First-principles data

[rev-vdW-DF2] MoCl₄ adsorbed on Mo(321) already carrying 10.8 O adatoms per square nanometre, slab cell with a surface area of 1.11 nm² (remark: this method missed its lab check on clean surfaces; the layer rearranges into a higher form than its reference, and a lower one may exist; it may split as it lands): energy of adsorption (negative = exothermic) = -3.56 eV